First-principles data

crystal & symmetry & system & theory & remark & result & measured \\
\hline
TiAlB4 & P6/mmm & 1 + 1 superlattice & DFT-PBEsol & - & energy of formation -0.53 eV per atom & - \\
ordered Na0.5Li0.5TaO3 & R3, rhombohedral & 1:1 superlattice & DFT (r2SCAN) & - & energy of formation -2.90 eV per atom & - \\
BiAl2Rb2AsH2 & Pm, monoclinic & 3:3 superlattice & hybrid DFT (HSE06) & - & energy of formation -0.42 eV per atom & - \\
ordered Cd0.5Hg0.5Se0.25Te0.75 & P3m1, trigonal & 2:2 superlattice & Stillinger-Weber (force field) & - & bulk modulus 45 GPa & - \\
RhSbS & P213, cubic & - & DFT (r2SCAN) & - & hole mass (harmonic mean over directions) 0.417 m_e & - \\
Cu3Au-type Ir3V & - & - & DFT (r2SCAN) & - & lattice constant a 3.809 Å; density 18.85 g/cm³; mean distance to the nearest neighbour 2.694 Å; mean distance from Ir to its 12 nearest neighbours 2.694 Å & a = 3.812 Å (L1_2) \\
vanadium monoboride (VB) & Pnma, orthorhombic & - & DFT-PBEsol & - & energy of formation -0.90 eV per atom & VB (Cmcm): formation enthalpy -138.49 kJ/mol (298 K) \\
Hf6CN & P312, trigonal & - & DFT (r2SCAN) & - & volume 17.7 Å³ per atom & - \\
AlB2-type zirconium boride & P6/mmm, hexagonal & - & hybrid DFT (HSE06) & - & energy of formation -1.11 eV per atom & formation enthalpy -78 kcal/mol, or -1.13 eV/atom (hexagonal) \\
Cu5Pt5InPb & Pmmm & 1 + 1 superlattice & SOGGA & - & density of states within about 0.4 eV of the Fermi level 0.347 states/eV per atom & - \\
Co3Fe3Pd2Pt2 & Pmm2, orthorhombic & 1:1 superlattice & EAM (force field) & - & bulk modulus 189 GPa & - \\
Pd2CaGeSi & P4/nmm, tetragonal & - & DFT (r2SCAN) & - & energy of formation -0.74 eV per atom & - \\
AgLaPdPtAl2 & P2/c & 2 + 2 superlattice & N12 & - & volume 19.0 Å³ per atom & - \\
Y2Co3RuSi2Ge2 & Pmm2 & 1 + 1 superlattice & DFT (r2SCAN) & doubtful & largest spin moment on one atom 0.629 μB & - \\
Al2SSe2 & I41md & - & hybrid DFT (HSE06) & - & median energy of the optical transitions 7.435 eV & - \\
Al2PdNiMg4 & P-6m2, hexagonal & 1:1 superlattice & DFT-PBEsol & - & volume 17.2 Å³ per atom & - \\